- S4 V1 W1 (P-6m2): rev-vdW-DF2 density of states within about 0.2 eV of the Fermi level 0.335 states/eV per atom, spin polarisation near the Fermi level -36.94 %, largest spin moment on one atom 0.672 μB
- Ag1 Fe3 (Pm-3m): DFT (PBEsol) density of states within about 0.2 eV of the Fermi level 0.992 states/eV per atom, spin polarisation near the Fermi level -63.30 %, shear modulus (Hill average) 62.34 GPa, Young's modulus (Hill average) 167.6 GPa, elastic constant C11 214.2 GPa, elastic constant C12 162.1 GPa
- Ca1 Y1 (Pm-3m), -3% uniaxial strain along [110]: r2SCAN meta-GGA density of states within about 0.2 eV of the Fermi level 1.634 states/eV per atom, mean Fermi velocity 2.329 10⁵ m/s, energy relative to the unstrained cell 2.544 meV/atom, uniaxial stress, positive in tension -0.831 GPa
- Al1 I1 Li1 P1 (P6_3mc), +2% biaxial strain in the (0001) plane: PBE+D3 (remark: doubtful) density of states within about 0.2 eV of the Fermi level 0.172 states/eV per atom
- Ge1 Pb2 Sn1 (P3m1): WC density of states within about 0.2 eV of the Fermi level 0.584 states/eV per atom, mean Fermi velocity 7.335 10⁵ m/s
- Ag1 Zn1 (R-3m): DFT (PBE) density of states within about 0.2 eV of the Fermi level 0.281 states/eV per atom
- Cd1 Na4 Tl3 (P-4m2): revPBE density of states within about 0.2 eV of the Fermi level 0.304 states/eV per atom
- SrZn2Sb2 (P-3m1), on the lattice of CaZn2Sb2: DFT (PBEsol) (remark: doubtful) density of states within about 0.2 eV of the Fermi level 0.032 states/eV per atom
- Ag1 Co1 Cu1 Sn1 (F-43m), at 10 GPa: DFT (PBE) density of states within about 0.2 eV of the Fermi level 0.655 states/eV per atom, mean Fermi velocity 4.868 10⁵ m/s
- NbN (P63mc): PW91 density of states within about 0.2 eV of the Fermi level 0.294 states/eV per atom, mean Fermi velocity 3.108 10⁵ m/s
- Cd1 Hf1 Rb2 Se4 (P-6m2), +0.75% biaxial strain in the (0001) plane: SCAN (remark: doubtful) density of states within about 0.2 eV of the Fermi level 0.541 states/eV per atom
- HfZrTi2Si4 (Pm), +3% biaxial strain in the (010) plane: vdW-DF density of states within about 0.2 eV of the Fermi level 0.361 states/eV per atom, energy relative to the unstrained cell 21.53 meV/atom, mean in-plane stress, positive in tension 6.274 GPa
- Nb1 O6 Sr2 Ti1 (P4/mmm), -1.5% biaxial strain in the (001) plane: r2SCAN meta-GGA density of states within about 0.2 eV of the Fermi level 0.211 states/eV per atom, energy relative to the unstrained cell 7.442 meV/atom, mean in-plane stress, positive in tension -6.633 GPa
- Ge2 Si1 Sn3 (P3m1): DFT-LDA density of states within about 0.2 eV of the Fermi level 0.100 states/eV per atom
- Li2 Se2 V1 (P-4m2), +2.25% shear strain between [001] and [100]: DFT (PBEsol) density of states within about 0.2 eV of the Fermi level 0.456 states/eV per atom, spin polarisation near the Fermi level 94.48 %, largest spin moment on one atom 2.482 μB, energy relative to the unstrained cell 0.214 meV/atom, shear stress 0.145 GPa
- Ge1 S1 Se1 (P3m1): rev-vdW-DF2 density of states within about 0.2 eV of the Fermi level 0.230 states/eV per atom